Computed values

1. C14H10Au2CuN6 (space group P21/c): r²SCAN+rVV10 net spin moment 0.03 μ_B/atom
2. FeCo₄Ni₄ (space group #139): r²SCAN net spin moment 1.42 μ_B/atom
3. NiCu₂ (space group #8): r²SCAN net spin moment 0.07 μ_B/atom
4. YPd₃O₆ (space group #65): r²SCAN net spin moment 0.00 μ_B/atom
5. Ag₂NiMnO₄ (space group #10): r²SCAN+U net spin moment 0.00 μ_B/atom
6. CoC8O4F4·4H2O (space group P-1): r²SCAN+U+rVV10 net spin moment 0.10 μ_B/atom
7. RbKCo₂Br₆ (space group #15): r²SCAN+U+rVV10 net spin moment 0.00 μ_B/atom
8. Zn₃Ga₂Cr₁₂Se₂₄ (space group #119): r²SCAN net spin moment 0.88 μ_B/atom
9. KTcCl₅ (space group #2): r²SCAN+rVV10 net spin moment 0.00 μ_B/atom
10. Ti5MoZn2 (space group I4/mmm): r²SCAN net spin moment 0.39 μ_B/atom
11. RbCe₂Br₆ (space group #15): r²SCAN+U net spin moment 0.33 μ_B/atom
12. V₅Mn₃ (space group #123): r²SCAN net spin moment 0.00 μ_B/atom